{"compound": "amorphous InGaZnO4 (cooled at 3 K/ps)", "system": "Zn atom (bonded to 5 O at 1.91 to 2.41 Å), defect-free, quenched sample 8", "method": "HSE06 on r2SCAN geometries", "remark": "such values missed their lab check; a learned potential made the glass", "quadrupole coupling C_Q of ⁶⁷Zn [MHz]": 26.0}